Computed values

the gas-phase dissociative electron attachment e⁻ + VO(OiPr)2 → V(OiPr)2 + O⁻
functional: ωB97M-V//ωB97X-D3(BJ)
remark: not checked against measurements
thermochemical threshold at 0 K: 4.32 eV

the gas-phase dissociative ionization e⁻ + c-C4H2F4 → C4HF4 (SMILES FC1(F)[C]=CC1(F)F) + H⁺ + 2 e⁻, parent molecule: 3,3,4,4-tetrafluorocyclobutene
functional: B2GP-PLYP-D3(BJ)//ωB97X-D3(BJ)
remark: this method's mean absolute error is over its lab check's limit
thermochemical threshold at 0 K: 18.53 eV

the gas-phase dissociative electron attachment e⁻ + CHF2OCH3 → CH3OCF2 + H⁻, parent molecule: difluoromethyl methyl ether
functional: CCSD(T)//ωB97X-D3(BJ)
remark: not checked against measurements
thermochemical threshold at 0 K: 3.71 eV

gas-phase dissociative ionization e⁻ + TiCl4(SMe2) → TiCl4⁺ + Me2S + 2 e⁻
functional: PBE0-D3(BJ)//ωB97X-D3(BJ)
remark: not checked against measurements
thermochemical threshold at 0 K: 11.72 eV

gas-phase electron-impact dissociative ionization PtCl(CO) + e⁻ → Cl⁺ + Pt(CO) + 2e⁻
functional: ωB97M-V//ωB97X-D3(BJ)
remark: not checked against measurements; unsure, as CCSD(T) disagrees
thermochemical threshold at 0 K: 16.30 eV

gas-phase N2⁺ formation via e⁻ + Ru(CO)(N2) → Ru(CO) + N2⁺ + 2e⁻
functional: CCSD(T)//ωB97X-D3(BJ)
remark: not checked against measurements
thermochemical threshold at 0 K: 16.35 eV

gas-phase OH⁺ formation via e⁻ + CoF2(OH) → CoF2 + OH⁺ + 2e⁻
functional: r2SCAN-D4//ωB97X-D3(BJ)
remark: not checked against measurements
thermochemical threshold at 0 K: 15.71 eV

gas-phase ion-pair formation e⁻ + InMe(OH)2 → In(OH)2⁻ + CH3⁺ + e⁻
functional: ωB97M-V//ωB97X-D3(BJ)
remark: not checked against measurements
thermochemical threshold at 0 K: 10.03 eV

gas-phase electron-impact dissociative ionization e + HfF(OH)3 → Hf(OH)3⁺ + F + 2e
functional: CCSD(T)//ωB97X-D3(BJ)
remark: not checked against measurements
thermochemical threshold at 0 K: 13.38 eV

gas-phase ion-pair dissociation e⁻ + CF3CF2CH3 → CF3CF2CH2⁺ (rearranged) + H⁻ + e⁻, parent molecule: 1,1,1,2,2-pentafluoropropane
functional: ωB97M-V//ωB97X-D3(BJ)
remark: not checked against measurements
thermochemical threshold at 0 K: 11.75 eV

the gas-phase dissociative electron attachment e⁻ + BH3(CO) → BH2(CO) + H⁻
functional: ωB97M-V//ωB97X-D3(BJ)
remark: not checked against measurements
thermochemical threshold at 0 K: 2.54 eV

loss of F⁻ from SiF3(NiPr2) on gas-phase electron attachment to leave neutral SiF2(NiPr2)
functional: r2SCAN-D4//ωB97X-D3(BJ)
remark: not checked against measurements
thermochemical threshold at 0 K: 3.54 eV

gas-phase dissociative ionization e⁻ + GaMe(OSiH3) → GaMe + SiH3O⁺ (rearranged) + 2 e⁻
functional: B2GP-PLYP-D3(BJ)//ωB97X-D3(BJ)
remark: not checked against measurements
thermochemical threshold at 0 K: 9.38 eV

gas-phase dissociative electron attachment e⁻ + GaH3(NMe3) → GaH2(NMe3) + H⁻
functional: CCSD(T)//ωB97X-D3(BJ)
remark: not checked against measurements
thermochemical threshold at 0 K: 2.87 eV

gas-phase dissociative electron attachment e⁻ + BCl2(OPh) → BCl2⁻ + OPh
functional: B2GP-PLYP-D3(BJ)//ωB97X-D3(BJ)
remark: not checked against measurements; spin-contaminated
thermochemical threshold at 0 K: 3.86 eV

gas-phase dissociative ionization e⁻ + GaMe2Br → GaMe2⁺ + Br + 2 e⁻
functional: ωB97M-V//ωB97X-D3(BJ)
remark: not checked against measurements
thermochemical threshold at 0 K: 9.94 eV

gas-phase EI fragmentation pathway Nb(OH)2 + e⁻ → [Nb(OH)]⁺ + OH + 2e⁻
functional: r2SCAN-D4//ωB97X-D3(BJ)
remark: not checked against measurements
thermochemical threshold at 0 K: 12.03 eV

the gas-phase dissociative ionization e⁻ + MoFCl → MoCl⁺ + F + 2 e⁻
functional: PBE0-D3(BJ)//ωB97X-D3(BJ)
remark: not checked against measurements
thermochemical threshold at 0 K: 13.10 eV

the gas-phase dissociative electron attachment e⁻ + SbF2 → SbF + F⁻
functional: B2GP-PLYP-D3(BJ)//ωB97X-D3(BJ)
remark: not checked against measurements
thermochemical threshold at 0 K: 1.12 eV

gas-phase ion-pair formation e⁻ + AcOtBu → CH3C(O)OC(CH3)2⁺ + CH3⁻ + e⁻, parent molecule: tert-butyl acetate
functional: B2GP-PLYP-D3(BJ)//ωB97X-D3(BJ)
remark: not checked against measurements
thermochemical threshold at 0 K: 9.94 eV

electron-induced heterolytic cleavage of gas-phase BrF into the Br cation and the F anion
functional: r2SCAN-D4//ωB97X-D3(BJ)
remark: not checked against measurements
thermochemical threshold at 0 K: 11.06 eV

gas-phase electron-impact dissociative ionization e + MoH2Cl3 → MoHCl3⁺ + H + 2e
functional: r2SCAN-D4//ωB97X-D3(BJ)
remark: not checked against measurements
thermochemical threshold at 0 K: 10.64 eV

the gas-phase dissociative electron attachment e⁻ + InH(OH) → InH + OH⁻
functional: CCSD(T)//ωB97X-D3(BJ)
remark: not checked against measurements
thermochemical threshold at 0 K: 0.62 eV

gas-phase electron-impact dissociative ionization SnCl3(NH2) + e⁻ → Cl⁺ + SnCl2(NH2) + 2e⁻
functional: r2SCAN-D4//ωB97X-D3(BJ)
remark: not checked against measurements
thermochemical threshold at 0 K: 16.50 eV

gas-phase dissociative electron attachment e⁻ + HfCpBr3 → HfCpBr2 + Br⁻
functional: r2SCAN-D4//ωB97X-D3(BJ)
remark: not checked against measurements
thermochemical threshold at 0 K: 1.02 eV

Br-loss channel forming SnF2Br⁻ in DEA to gaseous SnF2Br2
functional: PBE0-D3(BJ)//ωB97X-D3(BJ)
remark: not checked against measurements
thermochemical threshold at 0 K: -1.00 eV

gas-phase CF2⁺ formation via e⁻ + C2F5 → CF3 + CF2⁺ + 2e⁻, parent molecule: pentafluoroethyl radical
functional: B2GP-PLYP-D3(BJ)//ωB97X-D3(BJ)
remark: not checked against measurements
thermochemical threshold at 0 K: 13.67 eV

the gas-phase dissociative electron attachment e⁻ + SnMeEt → SnMe + C2H5⁻
functional: CCSD(T)//ωB97X-D3(BJ)
remark: not checked against measurements
thermochemical threshold at 0 K: 2.42 eV

gas-phase CN⁺ formation via e⁻ + HC3N → C2H + CN⁺ + 2e⁻, parent molecule: cyanoacetylene
functional: PBE0-D3(BJ)//ωB97X-D3(BJ)
thermochemical threshold at 0 K: 20.73 eV

gas-phase dissociative ionization e⁻ + SiH2Ph → SiH2 + Ph⁺ + 2 e⁻
functional: CCSD(T)//ωB97X-D3(BJ)
remark: not checked against measurements
thermochemical threshold at 0 K: 11.48 eV

the gas-phase dissociative ionization e⁻ + AlF2(NH2) → AlF(NH2)⁺ + F + 2 e⁻
functional: B2GP-PLYP-D3(BJ)//ωB97X-D3(BJ)
remark: not checked against measurements
thermochemical threshold at 0 K: 14.32 eV

gas-phase electron-impact dissociative ionization IrFCl + e⁻ → F⁺ + IrCl + 2e⁻
functional: CCSD(T)//ωB97X-D3(BJ)
remark: not checked against measurements
thermochemical threshold at 0 K: 22.01 eV